Computed values

PBEsol predicts that the (010) surface of CaLa2ZrO6 (calcium lanthanum zirconium oxide) [#14] (film 6.0 angstroms in thickness) has a surface energy σ of 1.01 J/m^2.
r2SCAN+SOC gives the (001) surface of La2WN4 (lanthanum tungsten nitride) [#70] (film 9.8 angstroms in thickness) (remark: doubtful: it includes the strain energy of another functional's geometry) a surface energy σ of 1.03 J/m^2.
PBEsol gives intermetallic ScRhCuAl(110) surface [#216] (film 6.5 angstroms in thickness) a surface energy σ of 1.54 J/m^2.
PBEsol predicts that the (001) surface of TlTaSe3 [Pnma] (7.4 Å film) has a surface energy σ of 0.14 J/m^2.
PET-OMAD-S (machine-learned potential) predicts that L12 titanium trialuminide(111) surface [#221] (film 6.8 angstroms in thickness) has a surface energy σ of 1.20 J/m^2.
MACE-MPA-0 (machine-learned potential) gives Ta2Mo2CN(10-10) surface [#164] (film 13.4 angstroms in thickness) a surface energy σ of 2.52 J/m^2.
HSE06 predicts that the (100) surface of Y2Ge5 (yttrium germanide) [#59] (film 9.7 angstroms in thickness) (remark: doubtful: it includes the strain energy of another functional's geometry) has a surface energy σ of 1.04 J/m^2.
r2SCAN predicts that the (101) surface of Ru2IrSi3 (ruthenium iridium silicide) [#123] (film 8.4 angstroms in thickness) has a surface energy σ of 1.83 J/m^2.
r2SCAN+rVV10+SOC predicts that the (100) surface of TlCuF3 (thallium copper fluoride) [#140] (film 5.9 angstroms in thickness) (remark: doubtful: it includes the strain energy of another functional's geometry) has a surface energy σ of 0.48 J/m^2.
PBEsol gives intermetallic AuCu2NiSn2(100) surface [#12] (film 6.5 angstroms in thickness) a surface energy σ of 0.92 J/m^2.
HSEsol+SOC predicts that intermetallic Au2AgIn(100) surface [#119] (film 10.2 angstroms in thickness) (remark: doubtful: it includes the strain energy of another functional's geometry) has a surface energy σ of 1.12 J/m^2.
r2SCAN+SOC predicts that intermetallic Ag3Cu2Al2(11-20) surface [#160] (film 7.0 angstroms in thickness) (remark: doubtful: it includes the strain energy of another functional's geometry) has a surface energy σ of 1.07 J/m^2.
HSE12s gives intermetallic RuRhNi2(100) surface [#119] (film 5.4 angstroms in thickness) (remark: doubtful: it includes the strain energy of another functional's geometry) a surface energy σ of 2.77 J/m^2.
r2SCAN gives the (100) surface of BaTiNiAs2 (barium titanium nickel arsenide) [#119] (film 6.0 angstroms in thickness) a surface energy σ of 1.23 J/m^2.
PBEsol predicts that rocksalt zinc(II) oxide(110) surface (film 6.0 angstroms in thickness) has a surface energy σ of 1.54 J/m^2.
r2SCAN predicts that intermetallic MgYCu2(110) surface [#225] (film 7.0 angstroms in thickness) has a surface energy σ of 1.16 J/m^2.